Simulation summary

monoclinic Ni₆CuAgSnPb₁₁ (Pm); DFT (LDA) (remark: doubtful: it includes the strain energy of another functional's geometry); energy of mixing from Ni6Cu2SnPb11 and Ni6Ag2SnPb11 in the Pm structure 2.609 meV/atom
(0001)-oriented trigonal Cs₂ThI₆ surface (P3̄m1), 20.5 Å thin film; HISS; calculated smallest direct gap 4.407 eV
tetragonal Ti₂MnIr₂CoAl₂ (P4̄m2), neutral Co-on-Mn antisite defect (Co_{Mn}), 32-atom host supercell, chemical potentials taken from the elemental phases; SOGGA (remark: doubtful: it includes the strain energy of another functional's geometry); formation energy -0.19 eV
TiMnIrSn (F-43m), (110) surface, 8.7 Å film; hybrid DFT (HSE06) (remark: doubtful); work function 4.42 eV